{"compound": "dimerized Ge(100)-(2×1) with one terminal Ge-H bond per dimer atom", "system": "etch step (*Ge)2(*GeH)GeH + HF(g) + H2O(g) → (*Ge)2GeHF + *GeH2 + H2O(g) (HF breaking the Ge-Ge dimer bond, with H2O as the proton's relay), 1.28 nm² supercell", "method": "rev-vdW-DF2//r2SCAN+rVV10", "remark": "not checked against measurements", "energy of co-adsorption of both molecules prior to reaction (exothermic negative) [eV]": -0.74}
{"compound": "stibnite Sb2S3", "space_group": "Pnma", "system": "interstitial Na (Na(i))", "method": "r2SCAN+rVV10", "remark": "this charge state isn't settled", "nearest-neighbour distance d_NN of Na (neighbour: S), charge -1 [angstrom]": 2.57}
{"compound": "CH3NH2* → CH3* + NH2* on Al-terminated Ni2Al3(10-11)", "method": "harmonic transition-state theory on r2SCAN+rVV10//rev-vdW-DF2", "remark": "the same calculation in rev-vdW-DF2 missed its lab check on barriers", "log10 k_fwd (s⁻¹) at 200 °C": -1.9, "log10 k_fwd (s⁻¹) at 300 °C": 0.9, "log10 k_fwd (s⁻¹) at 400 °C": 2.9, "log10 of the reverse reaction rate per site in s⁻¹ at unit coverages and 300 °C": -14.9, "log10 of the reactive sticking coefficient at 300 °C": -3.9}
{"compound": "In-Ga-O in the amorphous phase (In:Ga at. ratio 1:1)", "system": "In atom (neighbours O at 2.05, 2.08, 2.17 and 2.24 Å; H at 1.75 Å; nearest metal Ga at 3.14 Å; 1.75 Å from the defect) at an O vacancy with one H 3.4 Å away (charge -1; as H on metal; the missing O was bonded to 3 In and 1 Ga; the metals nearest to the vacant site are In at 1.5 Å, In at 2.0 Å, Ga at 2.2 Å, In at 3.3 Å and Ga at 3.6 Å)", "method": "r2SCAN ΔSCF", "remark": "not checked against measurements; a learned potential made the glass; metals trap two of the electrons, and in HSE06 such forms are almost never as stable as charge +1; without the cell's charged background, about 0.2 eV higher per unit of positive charge", "E_B(In 3d) − ⟨E_B(In 3d, defect-free film)⟩ [eV]": -0.24}
{"compound": "the reaction AlCl2* → AlCl* + Cl* on Rh(111) precovered with 9.9 AlCl per nm²", "system": "1.01 nm² cell", "method": "RPBE//rev-vdW-DF2", "remark": "this method puts whole depositions too far uphill; an adsorbed state may be short-lived; the layer rearranges into a higher form than its reference, and a lower one may exist", "reaction energy relative to isolated adsorbed species, without coadsorbate interactions [eV]": 3.68}
{"compound": "reaction Mo((CH3)3CN)2Cl2* → Mo((CH3)3CN)2Cl* + Cl* on Mo(110) precovered with 5.7 CH3 per nm²", "system": "1.75 nm² surface supercell", "method": "RPBE//rev-vdW-DF2", "remark": "a ligand has nearly left the adsorbed molecule; the saddle has no imaginary mode on a rigid slab; the reactant is unbound in this method, so this means little", "E_TS − E_IS, with the adsorbed reactant as initial state [eV]": 0.25}
{"compound": "amorphous indium gallium zinc oxide with an atomic ratio of In:Ga:Zn = 3:1:1", "system": "O atom (neighbours In at 2.12 Å (which has 4 O), In at 2.13 Å (4 O), In at 2.28 Å (6 O), In at 2.40 Å (6 O); 2.31 Å from the defect) at an O vacancy (charge +2; the missing O was bonded to 2 In and 2 Zn; nearest metals Zn at 2.1 Å, In at 2.2 Å, In at 2.4 Å, Zn at 3.1 Å and In at 3.8 Å)", "method": "LAK on r2SCAN geometries", "remark": "such values missed their lab check; a learned potential made the glass", "C_Q(¹⁷O) [MHz]": 2.47, "η (EFG)": 0.42}
{"compound": "Ga_Hf point defect close to the interface of amorphous HfO2 on amorphous In3GaZn2O8", "system": "2.0 Å into the amorphous HfO2 from interface 2, at a site bonded to 7 O, Fermi level at the VBM of amorphous In3GaZn2O8, against α-Ga and hcp Hf", "method": "HSE06", "remark": "one site in one model; a hybrid's energy for a metal is a doubtful reference; not checked against measurements", "E_form(q = +1) [eV]": 5.86, "E_form(q = 0) [eV]": 7.72, "E_form(q = -1) [eV]": 8.55}
{"compound": "polar orthorhombic Hf0.5Zr0.5O2 (Pca2₁) with N on 3.12% of anion sites, charge-compensated by vacancies on 1.56% of O sites", "system": "(001) film, -2% biaxial strain, Hf16Zr16O61N2 SQS cell, homogeneous polarization switching via Pbcm with O crossing the cation planes", "method": "r2SCAN", "remark": "the same calculation in r2SCAN+rVV10 missed its lab check; real films switch at far lower fields", "forward-switching intrinsic E_c, from the steepest gradient of the energy–polarization path [MV/cm]": 20.0, "intrinsic coercive field for backward switching, from the steepest slope of the energy path [MV/cm]": 19.0}
{"compound": "the reaction WF6* + SiH3* → WF5* + SiH3F* on W(110)", "method": "optB88-vdW//rev-vdW-DF2", "remark": "this method puts whole depositions too far uphill; an adsorbed state has a lower form, perhaps behind a barrier", "reaction energy relative to isolated adsorbed species, without coadsorbate interactions [eV]": -2.11}
{"compound": "SiHCl3 adsorbed on Si-terminated PtSi(011) (axes b < a < c) precovered with 3.8 CH2CHCH2 per nm²", "system": "1.58 nm² cell", "method": "rev-vdW-DF2", "remark": "this method missed its lab check on clean surfaces", "E_ad (negative = bound) [eV]": -0.44, "change in adsorption energy relative to the clean surface (positive = weaker binding) [eV]": -0.06}
{"compound": "W2C", "space_group": "P-31m", "system": "Zn substituting for C (ZnC), most favorable crystallographically distinct site", "method": "PBEsol on r2SCAN geometries", "remark": "not checked against measurements", "heat of solution of zinc (references: bulk Zn, diamond-phase carbon) [eV]": 4.35}
{"compound": "β-Ga2O3", "system": "S substituting for O (SO), charge 0, at a 3-fold site of O, Cs symmetry, atom: the defect's S, with 3 Ga as neighbours", "method": "PBEsol at r2SCAN's lattice", "highest local vibrational mode (LVM) frequency with only this atom allowed to move [cm^-1]": 432}
{"compound": "planar-constrained hexagonal h-ZnO doped with Ge on 4.17% of cation sites and charge-balanced by 4.17% cation vacancies", "system": "fully relaxed, single Zn44Ge2O48 SQS", "method": "LDA", "remark": "not checked against measurements", "cell length a [angstrom]": 3.368, "cell parameter c [angstrom]": 4.410}
{"compound": "regular In-O bond near the interface of Al2O3 on In-terminated InP(001)", "system": "0.5 Å into the amorphous Al2O3 from interface 1, the upper cation-terminated (001) face of InP against Al2O3, total charge 0, reaction: In-O + H2 → In-H + H-O", "method": "r2SCAN+rVV10", "remark": "one path at one site in one model; the bonds that change differ from those named; may include a change elsewhere in the stack; not checked against measurements", "energy barrier from the initial state to the transition state [eV]": 0.28}
{"compound": "In-Zn-O in the amorphous phase (In:Zn at. ratio 2:1)", "system": "O atom (bonded to 2 In and 1 Zn; 2.83 Å from the defect) at an O vacancy (charge 0; the missing O was bonded to 3 In and 1 Zn; nearest metals In at 1.2 Å, In at 2.2 Å, In at 2.4 Å, Zn at 2.6 Å and In at 3.6 Å)", "method": "r2SCAN", "remark": "not checked against measurements; a learned potential made the glass; it may ionize in a larger cell; with the core hole its sign may differ", "initial-state O 1s core-level binding energy shift relative to the O average in the defect-free film [eV]": -0.48, "O 1s binding energy shift in the initial-state approximation, relative to the same atom without the defect [eV]": 0.21}
{"compound": "silicon (100)-(2×1) surface whose dimers each carry one NH2 and one H, with NH2 always on the same side of the row", "system": "etch step (*Si)2(*SiH)Si(NH2) + HBr(g) → (*Si)2SiBr(NH2) + *SiH2 (HBr breaking the Si-Si dimer bond), 1.18 nm² supercell", "method": "r2SCAN+rVV10", "remark": "not checked against measurements; a proton is already shared or passed in the adsorbed state", "energy of adsorption before reaction (negative = favourable) [eV]": -1.07}
{"compound": "bare wurtzite ZnO(10-10)", "system": "surface O atom (bonded to 2 Zn, and to Si of the adsorbate; 0.2 Å above the adsorbate-free surface's top heavy atom) beside the adsorbed product of the step Si2Cl6 → SiCl3* + SiCl3* (SiCl3 = trichlorosilyl), coverage 0.75 per nm²", "method": "r2SCAN on r2SCAN+rVV10 geometries", "remark": "the product may have lower forms", "ground-state Bader charge of O [e]": -1.49, "QTAIM charge of O in the presence of the core hole, including the hole's charge [e]": -0.89}
{"compound": "La2O3 in non-crystalline form", "system": "reaction La-O + HCl → La-Cl + H-O of one molecule with one La-O bond, at one 2.82 Å bond picked as typical, with the attacked La bonded to 6 O, and the leaving O to 5 La at angles of 81°, 85°, 93° and 175° to the bond, in the product", "method": "r2SCAN+rVV10", "remark": "a learned potential made the glass; other bonds change too; the molecule falls apart with no barrier; the attacked bond doesn't fully break", "d(La–O) between the attacked and leaving atoms [angstrom]": 2.67, "r(La_attacked–Cl_molecule) [angstrom]": 3.08, "Cl–H distance (Cl from the molecule, H the transferred atom) [angstrom]": 2.80, "distance between the leaving O and the transferred H [angstrom]": 1.06}
{"compound": "[WF2(OH)3(H2O)]⁻ in aqueous solution", "system": "oct., spin mult. 3", "method": "B3LYP-D4/C-PCM with no outer waters", "O-H bond distance (most positive H) [angstrom]": 0.972, "vibrational zero-point energy [kJ/mol]": 175.4, "number of atoms directly bonded to the tungsten atom": 6}
{"compound": "second transition state in the aqueous cleavage of the Si-O bond of Si(CH3)2(OH)-OSi(OH)3 (a cluster model of a low-k organosilicate) by water (helped by NH3)", "system": "3 further explicit waters, etchant at 1 mol/L, associative path; at this point: Si-O breaks", "method": "ωB97M-V/SMD//B3LYP-D4", "Si-O WBO (bond to leaving group)": 0.22, "charge of the central Si in Knizia's intrinsic atomic orbital scheme [e]": 1.67, "leaving-oxygen IAO charge [e]": -1.06}
{"compound": "oxygen vacancy in amorphous mixed Ga–Zn oxide, metal ratio Ga:Zn = 1:5", "system": "150-atom model no. 1", "method": "r2SCAN + transition-state theory", "remark": "a learned potential made the glass; not checked against measurements", "Arrhenius pre-exponential of the diffusivity as log10(D_0 in cm²/s), q = +2, T = 100–400 °C": -1.4}
{"compound": "AlTi", "space_group": "P4/mmm", "system": "isolated [001] wire in vacuum, 1.27 nm in diameter,, indexed to the four-atom unit cell, 32 atoms per translational repeat, i.e. Al16Ti16", "method": "RPBE on rescaled r2SCAN geometries", "maximum atomic magnetic moment [μB]": 1.11, "lowest site magnetic moment (largest moment taken as positive) [μB]": -0.31, "net total of the atom-resolved magnetic moments (32-atom cell) [μB]": 6.84}
{"compound": "GaAs", "system": "interstitial Ta (Ta(i)), charge +2, spin 3/2, about Td symmetry, nucleus: Ta with 4 Ga at 2.67 to 2.68 Å and 6 As at 2.84 Å, part of the defect and with the most spin", "method": "r2SCAN on HSE06 geometries", "remark": "transition-metal guests' couplings missed their lab check; the orbital term is left out, and may be large; the isotropic part lacks core polarization; in a test radical the isotropic part was over 25% off the all-electron value", "¹⁸¹Ta anisotropic hyperfine parameter b (A∥ = a + 2b) [MHz]": 0.00}
{"compound": "α-quartz SiO2(0001) with 9.7 nm⁻² geminal silanols, after Cl substitution of 6.3 nm⁻² OH", "system": "reaction OH(surface) + HCl(g) → Cl(surface) + H2O(g), surface unit cell of 1.44 nm²", "method": "r2SCAN+rVV10", "remark": "not checked against measurements; a rebuilt layer, which a real surface needn't reach", "interval-averaged reaction energy (coverage from 3.5/nm² to the current coverage) [eV]": 0.45}
{"compound": "H interstitial in amorphous SnO2", "system": "mean value over samples", "method": "HISS", "remark": "a learned potential made the glass; not checked against measurements", "level depth E_C − ε(+1/-1) with each charge at its own most stable site (charge -1 limited to the hydride form) [eV]": -0.93}
{"compound": "TiSi", "space_group": "Pnma", "system": "isolated [001] wire in vacuum, 1.06 nm in diameter,, 30 atoms/cell, cell formula Ti15Si15", "method": "PBEsol on rescaled r2SCAN geometries", "remark": "this method missed its lab check on elements' work functions", "work function Φ [eV]": 4.22}
{"compound": "self-trapped holes (a peroxide at charge +2) in amorphous Ga-Zn oxide (Ga:Zn = 1:2)", "method": "DD-PBE0", "remark": "a learned potential made the glass; not checked against measurements, and a related check on crystals missed", "standard deviation among valence-band-edge sites of the +2/0 charge-state transition level [eV]": 0.28, "standard deviation over sites at the valence band maximum of the transition level ε(+2/0) relative to the VBM [eV]": 0.30}
{"compound": "amorphous indium gallium zinc oxide with an atomic ratio of In:Ga:Zn = 1:1:2", "system": "Zn atom (neighbours O at 2.03, 2.03, 2.05 and 2.15 Å; H at 1.76 Å; nearest metal Zn at 2.75 Å; 1.76 Å from the defect) at interstitial H (charge -1; as H on metal; nearest metals Zn at 1.8 Å, Zn at 1.8 Å, Zn at 2.5 Å, Zn at 2.7 Å and In at 3.0 Å)", "method": "LAK on r2SCAN geometries", "remark": "such values missed their lab check; a learned potential made the glass; usually not the lowest form at this charge", "⁶⁷Zn quadrupole coupling C_Q (eQV_zz/h) [MHz]": 12.0, "η (EFG)": 0.26}
{"compound": "bare ZrN(100)", "system": "ordered monolayer of the thiol C10H5F17S (R-SH → RS* + ½ H2, R = 1H,1H,2H,2H-perfluorodecyl), 3.82 molecules per nm², 2 per cell", "method": "rev-vdW-DF2", "remark": "this kind of calculation missed its lab check; such changes were mostly too negative", "work function shift relative to the uncoated surface [eV]": 2.56}
{"compound": "reaction Ti(N(CH3)2)4* → Ti(CH3NCH2)(N(CH3)2)3* + H* on Si-terminated C54-TiSi2(111) precovered with 8.8 Si per nm²", "system": "1.82 nm² surface supercell", "method": "optB88-vdW//rev-vdW-DF2", "remark": "the same calculation in rev-vdW-DF2 missed its lab check on clean surfaces' barriers; the search may have missed a lower arrangement of the layer", "TS energy vs. gas-phase reactant [eV]": -0.70}
{"compound": "the aqueous cleavage of the Si-Si bond of SiH3-SiH3 (a cluster model of silicon) by HF2⁻", "system": "1 further explicit water, etchant at 1 mol/L, associative path", "method": "r2SCAN-D4/SMD//B3LYP-D4", "remark": "this method missed its lab check; the change with temperature is unreliable; with so few waters the barrier may be far off", "log10(k_Eyring/s⁻¹) per bond at 80 °C with 1 mol/L etchant": -1.2}